Simulation summary

compound; symmetry; method; theoretical bandgap energy [eV]; experimental value
GeWO4; P21/c; r2SCAN meta-GGA; 2.10; -
MgGa2GeN4; Pmn21; r2SCAN meta-GGA; 2.80; -
Nb3Pd7Te2; Immm; DFT (PBEsol); 0.00; -
Tl7HgRu8O28; R-3m; HSE06 hybrid DFT; 0.36; -
Ag2HgSnSe2S2; C2; HSE06 hybrid DFT; 0.75; -
Cu3HgTeI3; R3m; HSE06 hybrid DFT; 1.12; -
Nb3Si5As; C2; HSE06 hybrid DFT; 0.00; -
La3InSe6; P21212; HSE06 hybrid DFT; 1.42; -
CaFe2P2; I4/mmm; DFT (PBEsol); 0.00; -
Sr5Bi2Te2; R3; HSE06 hybrid DFT; 1.66; -
PbNb2Mo4S12; Pnnm; HSE06 hybrid DFT; 1.37; -
Li2AgGaSiS5; P21; HSE06 hybrid DFT; 3.60; -
Zn2PCl; I-42d; HSEsol; 2.82; -
NiNb3F18; P-3c1; HSE06 hybrid DFT; 3.37; -
BaSnN2; R-3m; r2SCAN meta-GGA; 1.13; -
MgMo6Se8; P-1; HSE06 hybrid DFT; 0.00; -
CuCo4Pd2Te12; Cm; r²SCAN+rVV10; 0.00; -
SiSe2; P21/c; HSE06 hybrid DFT; 3.11; SiSe2 (phase not stated): band gap 2.4 eV
TiAs2O7 (titanium pyroarsenate); C2; HSE06 hybrid DFT; 4.73; -
BaCa2(O2)3; C2/c; r2SCAN meta-GGA; 3.06; -
YPaO4; Fd-3m; r2SCAN meta-GGA; 3.15; -
Co8NiCu6; P3m1; r2SCAN meta-GGA; 0.00; -
CaMgAl4C4; P-3m1; r2SCAN meta-GGA; 1.20; -
SrFe7Sc15InS32; Cm; HSE06 hybrid DFT; 1.71; -
CsAlTe2; C2/c; HSE06 hybrid DFT; 2.79; -
RhPd3Si2; Pmc21; r2SCAN meta-GGA; 0.00; -
SrLaAlGeO6; R3; HSE06 hybrid DFT; 5.24; -
LiSb5Te2; R-3m; r²SCAN+D4; 0.00; -
LiTi2N3; Cmcm; HSE06 hybrid DFT; 0.72; -
CaSnS2; P21/m; HSE06+D3; 2.27; -
Si33C31; Pm; DD-r²SCANH; 2.33; -
Mg2Co3Ni9P7; P-6; r2SCAN meta-GGA; 0.00; -